DFT results

optB88-vdW gives PtIn2 (I4/mcm) (on the lattice of RhIn2) (remark: doubtful) a density of states within about 0.2 eV of the Fermi energy of 0.482 states/eV per atom.

SevenNet-0 (machine-learned potential) gives TaPd2P2 (P-3m1) a V/N of 15.8 Å³ per atom.

r2SCAN meta-GGA predicts that tetragonal B2Nb3 (P4/mbm, No. 127) has a ΔHf of -0.71 eV/atom.

SCAN+rVV10 gives A15 IrNb3 a ΔHf of -0.58 eV/atom.

PBEsol+D3 predicts that tetragonal AgAlAuGaSe4 (I-4, No. 82) (remark: doubtful: it includes the strain energy of another functional's geometry) has a ΔE_mix vs. I-4 AgAuGa2Se4 and I-4 AgAuAl2Se4 of 1.248 meV atom⁻¹.

r2SCAN meta-GGA gives triclinic AlCu2OSe3Tl (P1, No. 1) a ΔHf of -0.66 eV/atom.

PET-OMAD-S (machine-learned potential) gives tetragonal MoSiW2 (P42/mmc, No. 131) an elastic constant C44 of 104.9 GPa, a Poisson's ratio (Voigt–Reuss–Hill average) of 0.291, a polycrystalline longitudinal sound velocity of 5.566 km/s, a vt (polycrystal) of 3.021 km/s and a Debye temperature (elastic) of 410.5 K.

r2SCAN+rVV10 gives monoclinic Ge2SSe3 (C2/m, No. 12) a density of states within about 0.4 eV of the Fermi energy of 0.173 states/eV per atom.

r2SCAN meta-GGA gives monoclinic Ag2Cs3KP2 (Pm, No. 6) (remark: without LO-TO splitting) a highest Γ-point phonon frequency of 284 1/cm.

DFT (PBEsol) predicts that trigonal AgCu2Pd3 (P-3m1, No. 164) (+2.4% shear strain between [11-20] and [0001]) (remark: without LO-TO splitting) has a highest Γ-point phonon frequency of 254 1/cm.

MS1 gives hexagonal CSScY (P-6m2, No. 187) a V/N of 17.4 Å³ per atom.

r2SCAN meta-GGA gives rhombohedral CGeTa2 (R3m, No. 160) (remark: without LO-TO splitting) a highest Γ-point phonon frequency of 621 1/cm.